Computed values

Al1 Mn3 Sn2 (No. 65) was studied in r2SCAN meta-GGA (remark: not the ground state), where its lowest zone-center optical phonon frequency (negative if imaginary) equals 88.80 cm-1. Within optB86b-vdW, C2 N1 Zr3 (No. 139) is found to have a ΔE_f of -1.36 eV/atom. Within DFT (PBEsol), Al1 Ca2 Sr1 (No. 123) is found to have a ΔE_f of -0.07 eV/atom. Cu3 Ge1 Y1 (No. 99) was studied in PET-MAD-S 1.6 (machine-learned potential), where its bulk modulus K equals 105 GPa. Within sX-LDA, Al1 N2 Sc1 (No. 123) is found to have a computed bandgap of 1.58 eV. Within r2SCAN meta-GGA, Fe2 In1 Sc1 (No. 225) (remark: doubtful) is found to have a lowest zone-center optical phonon frequency (negative if imaginary) of -320.3 cm-1. Ga3 Gd1 O6 (No. 146) was studied in AM05+U+SOC (remark: doubtful: it includes the strain energy of another functional's geometry), where its mixing energy relative to Ga2O3 and Gd2O3 in the R-3c structure equals 48.87 meV/atom. Within r2SCAN meta-GGA, Ca1 O2 (No. 15) is found to have an average distance from the Ca site to its 8 nearest neighbors of 2.396 Å.